Computed values

(100) NbO3Sr surface in Pnma, #62, 5.7 Å film / r2SCAN+rVV10 (remark: doubtful) / near-Fermi-level density of states (DOS, window half-width ≈ 0.2 eV): 0.392 states/eV per atom